Simulation summary

crystal; symmetry; system; functional; remark; result; experimental value
hexagonal TaW₂MoP₄ (tantalum tungsten molybdenum phosphide); No. 187; substitutional S on the P site (S_P) (next to 3 Ta and 3 W), 1 in 16; r2SCAN; -; DOS near E_F (about ±0.4 eV) 0.394 states/eV per atom; -
VCr2Mn3; P4/mmm; -; HSE06; -; DOS near E_F (about ±0.4 eV) 0.808 states/eV per atom; -
monoclinic Ti₂Si₃Nb₂C₇; No. 8; substitutional Ta on the Nb site (Ta_Nb) (site 2 of 2), 1 in 6; r2SCAN; -; substitution energy E_sub -0.2 eV; -
rhombohedral Co₂Sb₃ (cobalt antimonide); No. 167; neutral Sb self-interstitial (Sbᵢ), 30-atom cell; N12; doubtful: the average over energy may be far from the value at the Fermi level itself, and can even change the other way; DOS near E_F (about ±0.4 eV) 0.686 states/eV per atom; -
zinc-blende magnesium selenide; No. 216; -; HSE06; -; "lattice parameter a 5.944 Å; calculated density 3.266 g/cm3; average distance from each atom to its closest neighbor 2.574 Å; average distance between Se and its 4 nearest neighbours 2.574 Å"; MgSe (phase not stated): density = 4.21 g/cm³
Nb2TiSe6; -; P substituting for Se (next to 1 Nb and 2 Ti) in a sheet, 1 in 18; vdW-DF-C09; -; DOS near E_F (about ±0.4 eV) 0.493 states/eV per atom; -
monoclinic Rb₃BAs₂; No. 15; -; HSE06; -; "calculated largest eigenvalue gap in the neighborhood of the Fermi level 1.973 eV; calculated energy separation between the highest filled and lowest empty states 1.973 eV"; -
Ta4Pt4Si3Ge; Cm; -; PBEsol; -; E_form -0.5 eV atom⁻¹; -